Calculated properties

| Formula | Case | Functional | Remark | Common logarithm of k_des in s⁻¹ for the molecularly adsorbed species leaving intact at 150 °C |
|---|---|---|---|---|
| bare (100) face of TiN | tricarbonyl(trimethylenemethane)ruthenium adsorbed on a full inhibitor layer of trimethoxy(propyl)silane (bound by Si(nPr)(OMe)3 → SiC5H13O2* + CH3O*; 1.7 per nm²), 1.78 nm² cell | transition-state theory on r2SCAN+rVV10 | not checked against measurements; its electronic state is in doubt; with estimated vibrations | 12.8 |
| methylated amorphous SiO2 with 2.8 × 10¹⁴ Si-CH3/cm² and 1.4 × 10¹⁴ OH/cm² (SiOCH model) | dicarbonyl(cyclopentadienyl)(ethyl)ruthenium adsorbed on a full inhibitor layer of bis(dimethylamino)dimethylsilane (bound by SiMe2(NMe2)2 + H* → SiC4H12N* + C2H7N; 0.7 per nm²), 1.45 nm² cell | transition-state theory on rev-vdW-DF2//r2SCAN+rVV10 | not checked against measurements; one patch of a glass that a learned potential made; the slab may have a lower form; with estimated vibrations | 12.2 |